With HSE06, we obtain for HfCo₅ [Cmmm, orthorhombic] a density of states within about 0.2 eV of the Fermi energy of 0.331 states/eV per atom, a spin polarisation in the vicinity of the Fermi level of -52.18 % and a maximum site-projected spin moment of 1.874 μ_B.

As measured, unstrained MnGaGe (Cu2Sb type, P4/nmm) has an ordered moment of 1.66 μB (for Mn, M(I) site). With r²SCAN, we obtain for MnGaGe [P4/nmm] (+2% biaxial strain in the (001) plane) a density of states within about 0.2 eV of the Fermi energy of 0.502 states/eV per atom, a spin polarisation in the vicinity of the Fermi level of -10.00 % and a maximum site-projected spin moment of 2.939 μ_B.

With WC, we obtain for Ti3RuZn2 [P4/mmm] a density of states within about 0.2 eV of the Fermi energy of 0.463 states/eV per atom.

With r²SCAN, we obtain for Mn2NiPd [P4/nmm] (remark: not the ground state; doubtful: it relaxed to a cell whose proportions differ from the given one's by over 8%) a density of states within about 0.2 eV of the Fermi energy of 0.549 states/eV per atom, a spin polarisation in the vicinity of the Fermi level of -47.29 %, a maximum site-projected spin moment of 4.009 μ_B and an orbital moment m_orb of the most strongly magnetic element of 0.012 μ_B.

With r²SCAN, we obtain for In4AlN3As2 [Cm] (on the lattice of In4AlN3P2) a density of states within about 0.2 eV of the Fermi energy of 0.054 states/eV per atom.

Calculations on V₆SnPb [Pm3̄, cubic] (constrained to the V₆AlSn lattice) with HSE06 (remark: doubtful: the cells may be in different spin or electronic states, so their differences needn't come from the stated change) yield a density of states within about 0.2 eV of the Fermi energy of 0.753 states/eV per atom, a Hill-averaged shear modulus G_H of 37.69 GPa, an E_Hill of 107.3 GPa, a c11 of 430.9 GPa, a c12 of 137.6 GPa and a c44 of 7.55 GPa.

With PBEsol, we obtain for Mn₈Ge [I4/mmm, tetragonal] a density of states within about 0.2 eV of the Fermi energy of 1.219 states/eV per atom.

Calculations on LaNiSb [P6₃/mmc, hexagonal] with r²SCAN yield a density of states within about 0.2 eV of the Fermi energy of 0.423 states/eV per atom.